DFT results

As measured, In2Se3 (phase not stated) has a density of 5.67 g/cm³ (300 K) and a cohesive energy of 3.05 eV per atom (heats of formation). We ran r2SCAN+rVV10 on In2Se3 in Cmc21 and found that its crystal density is 5.93 g cm⁻³, its decomposition energy (negative if stable) is 5 meV/atom and its atomisation energy per atom is 3.35 eV atom⁻¹.

We ran r2SCAN meta-GGA on YNiSb in F-43m and found that its crystal density is 7.05 g cm⁻³, its decomposition energy (negative if stable) is -57 meV/atom and its atomisation energy per atom is 4.76 eV atom⁻¹.

We ran r2SCAN+rVV10 on GaIrSe3 in C2/m and found that its crystal density is 7.87 g cm⁻³, its decomposition energy (negative if stable) is 80 meV/atom and its atomisation energy per atom is 4.20 eV atom⁻¹.

We ran r2SCAN+U on Co3Mn7O11 in P1 and found that its crystal density is 5.37 g cm⁻³ and its decomposition energy (negative if stable) is 53 meV/atom.

We ran r2SCAN meta-GGA on LaTaO4 in P2/c and found that its crystal density is 7.69 g cm⁻³, its decomposition energy (negative if stable) is -51 meV/atom and its atomisation energy per atom is 7.39 eV atom⁻¹.

We ran r2SCAN meta-GGA on GaAl2N3 in Cmc21 and found that its crystal density is 4.28 g cm⁻³, its decomposition energy (negative if stable) is 2 meV/atom and its atomisation energy per atom is 5.37 eV atom⁻¹.

We ran r2SCAN+U on MoO6W in R3 and found that its crystal density is 5.82 g cm⁻³ and its decomposition energy (negative if stable) is 19 meV/atom.

When BiP2O6 in Ccce is calculated with r2SCAN+rVV10, the crystal density is 4.35 g cm⁻³, the decomposition energy (negative if stable) is 68 meV/atom and the atomisation energy per atom is 5.04 eV atom⁻¹.

We ran r2SCAN meta-GGA on CaN3TaZn in Cc and found that its crystal density is 6.30 g cm⁻³, its decomposition energy (negative if stable) is 12 meV/atom and its atomisation energy per atom is 5.39 eV atom⁻¹.

When Al4C4Hf in R3m is calculated with r2SCAN meta-GGA, the crystal density is 5.28 g cm⁻³, the decomposition energy (negative if stable) is 112 meV/atom, the atomisation energy per atom is 5.99 eV atom⁻¹ and the D(EF) is 0.25 per eV per atom.

When MnAlAsSe in R3m is calculated with r2SCAN meta-GGA, the crystal density is 4.11 g cm⁻³ and the atomisation energy per atom is 3.82 eV atom⁻¹.

We ran r2SCAN+rVV10 on CdInSbTe2Zn in Cm and found that its crystal density is 5.71 g cm⁻³, its decomposition energy (negative if stable) is 34 meV/atom and its atomisation energy per atom is 2.63 eV atom⁻¹.

When O3Zr2 in P-4m2 is calculated with r2SCAN meta-GGA, the crystal density is 6.79 g cm⁻³, the decomposition energy (negative if stable) is 24 meV/atom, the atomisation energy per atom is 7.35 eV atom⁻¹ and the D(EF) is 0.13 per eV per atom.

When LaNiO6Sb in P312 is calculated with r2SCAN meta-GGA, the crystal density is 5.91 g cm⁻³, the decomposition energy (negative if stable) is -9 meV/atom and the atomisation energy per atom is 5.16 eV atom⁻¹.

When ZnGa2GeP4 in I-42m is calculated with r2SCAN meta-GGA, the crystal density is 4.15 g cm⁻³, the decomposition energy (negative if stable) is 1 meV/atom and the atomisation energy per atom is 3.48 eV atom⁻¹.

We ran r2SCAN+rVV10 on AsB3Se2 in P6_3mc and found that its crystal density is 4.78 g cm⁻³ and its atomisation energy per atom is 4.71 eV atom⁻¹.

We ran r2SCAN meta-GGA on Br7Cs3S2Ti2 in Cmcm and found that its crystal density is 3.97 g cm⁻³, its decomposition energy (negative if stable) is 16 meV/atom and its atomisation energy per atom is 3.62 eV atom⁻¹.

We ran r2SCAN meta-GGA on AgPt2Ra2 in Immm and found that its crystal density is 11.32 g cm⁻³, its atomisation energy per atom is 3.98 eV atom⁻¹ and its D(EF) is 0.305 per eV per atom.

We ran r2SCAN meta-GGA on Ag2AlCuIn2Mg6 in P4/mmm and found that its crystal density is 4.89 g cm⁻³, its decomposition energy (negative if stable) is 68 meV/atom, its atomisation energy per atom is 2.47 eV atom⁻¹ and its D(EF) is 0.31 per eV per atom.

Experiment gives Cu2GeTe3 (phase not stated) a density of 5.92 g/cm³. When Cu2GeTe3 in Pnma is calculated with r2SCAN meta-GGA, the crystal density is 5.81 g cm⁻³, the decomposition energy (negative if stable) is 70 meV/atom, the atomisation energy per atom is 3.14 eV atom⁻¹ and the D(EF) is 0.02 per eV per atom.

When Au2O4Y in I4_1/a is calculated with DFT (PBEsol), the crystal density is 10.27 g cm⁻³, the decomposition energy (negative if stable) is 56 meV/atom and the D(EF) is 0.67 per eV per atom.

When F6InSn in R-3 is calculated with DFT (PBEsol), the crystal density is 3.97 g cm⁻³, the decomposition energy (negative if stable) is 80 meV/atom and the D(EF) is 0.17 per eV per atom.

When Na3Cu3SeS2 in Pmmn is calculated with r2SCAN+rVV10, the crystal density is 4.37 g cm⁻³, the decomposition energy (negative if stable) is 49 meV/atom and the atomisation energy per atom is 3.48 eV atom⁻¹.

We ran r2SCAN meta-GGA on B4O8Si in Pba2 and found that its crystal density is 3.15 g cm⁻³, its decomposition energy (negative if stable) is 56 meV/atom and its atomisation energy per atom is 6.61 eV atom⁻¹.